DFT results

Ge_Hf point defect close to the interface of amorphous HfO2 on amorphous SiO2, 0.1 Å into the amorphous HfO2 from interface 2, at a site bonded to 7 O by r2SCAN (remark: one site in one model; the glass itself may hold the carrier; includes a wider rearrangement of the stack; involves a charge at which the stack's own anions bond to each other; the same calculation in HSE06 missed its lab check) -> defect level (+2/0) above EV of a-HfO2 0.04 eV